DFT results

* reaction Rh(C2H4)2(acac)* → Rh(C2H4)2* + acac* on Rh(111) precovered with 15.9 Zn per nm², 1.57 nm² cell, acac: acetylacetonate: optB88-vdW//rev-vdW-DF2 (remark: the same calculation in rev-vdW-DF2 missed its lab check on clean surfaces' barriers; DFT didn't follow the whole path) forward activation barrier from the adsorbed reactant 0.70 eV, transition-state energy referenced to the vapor-phase reactant -0.32 eV